## diamond cubic Si (space group Fd-3m), Au on Si's site next to interstitial C, net spin 1 μB at charge 0 and 0 μB at charge -1
HSE06 results
remark: the spin is unsure; the same atoms are lower as another defect; may be a broken-symmetry spin state
total mass-weighted distortion ΔQ (0/-1): 1.32 amu^½ Å
ΔR_max between charge states 0 and -1: 0.09 Å

## β-Si3N4 (space group P63/m), Ge on Si's site next to Hf on Si's site, net spin 0 μB at charge 0 and 1 μB at charge -1
DD-r2SCAN results
remark: one charge is never the lowest (negative U); the pair isn't bound at some charges
total mass-weighted distortion ΔQ (0/-1): 2.40 amu^½ Å
ΔR_max between charge states 0 and -1: 0.14 Å

## sinoite (Si2N2O), P(Si) center, net spin 0 μB at charge -1 and 1 μB at charge -2
DD-r2SCAN results
remark: it has rearranged away from the named sites; one charge is never the lowest (negative U)
total mass-weighted distortion ΔQ (-1/-2): 4.83 amu^½ Å
ΔR_max between charge states -1 and -2: 0.63 Å

## zinc oxide (ZnO), N(O)-H(i) pair, net spin 1 μB at charge +1 and 0 μB at charge 0, in a metastable form at charge +1
HISS results
total mass-weighted distortion ΔQ (+1/0): 6.43 amu^½ Å
ΔR_max between charge states +1 and 0: 1.02 Å

## alpha-Al2O3 (space group R-3c, rhombohedral), Pt(Al) center, net spin 2 μB at charge -1 and 1 μB at charge -2
HISS results
remark: one charge is never the lowest (negative U)
total mass-weighted distortion ΔQ (-1/-2): 7.69 amu^½ Å
ΔR_max between charge states -1 and -2: 0.52 Å

## Al-on-In substitutional defect near the amorphous Al2O3/amorphous In3GaZn2O8 heterointerface, 2.3 Å into the amorphous In3GaZn2O8 from interface 1, at a site bonded to 5 O
HSE06 results
remark: one site in one model; a metastable level; involves a charge at which the stack's own anions bond to each other; this method missed its lab check; includes rebonding
mass-weighted distortion ΔQ (+2/+1): 10.8 amu^½ Å

## low quartz (SiO2), F(O)-V(O) pair, net spin 0 μB at charge +3 and 1 μB at charge +2, in a metastable form at charge +2
HSE06 results
remark: one charge is never the lowest (negative U); the pair isn't bound at some charges; an unsure charge correction
total mass-weighted distortion ΔQ (+3/+2): 9.38 amu^½ Å
ΔR_max between charge states +3 and +2: 1.01 Å

## 4H-SiC, As(Si)-P(C) pair, on the hexagonal site of C and the quasi-cubic site of Si, net spin 1 μB at charge +1 and 0 μB at charge 0
r2SCAN results
remark: one charge is never the lowest (negative U); the same atoms are lower as another defect
total mass-weighted distortion ΔQ (+1/0): 2.14 amu^½ Å
ΔR_max between charge states +1 and 0: 0.23 Å

## aluminum arsenide (AlAs), Cr(Al) center, net spin 2 μB at charge +1 and 3 μB at charge 0
r2SCAN results
remark: may be a broken-symmetry spin state
total mass-weighted distortion ΔQ (+1/0): 2.36 amu^½ Å
ΔR_max between charge states +1 and 0: 0.13 Å

## N-on-O substitutional defect near the amorphous Al2O3/amorphous InGa3Zn2O8 heterointerface, 1.1 Å into the amorphous InGa3Zn2O8 from interface 1, at a site bonded to 2 Ga + 1 In
HSE06 results
remark: one site in one model; includes a wider rearrangement of the stack; not converged with the cell's size; an unsure charge correction; its depth differs with its charge; this method missed its lab check; includes rebonding
mass-weighted distortion ΔQ (+4/+3): 19.9 amu^½ Å

## gallium nitride (GaN), Li(Ga)-Zn(Ga) pair, net spin 1 μB at charge 0 and 2 μB at charge -1, in a metastable form at charge 0
DD-r2SCAN results
remark: may be a broken-symmetry spin state
total mass-weighted distortion ΔQ (0/-1): 1.86 amu^½ Å
ΔR_max between charge states 0 and -1: 0.22 Å

## zinc-blende GaAs (space group F-43m), N on As's site next to interstitial H, net spin 1 μB at charge 0 and 0 μB at charge -1, in a metastable form at charge -1
r2SCAN results
remark: one charge would lose its carrier to a band
total mass-weighted distortion ΔQ (0/-1): 3.01 amu^½ Å
ΔR_max between charge states 0 and -1: 0.30 Å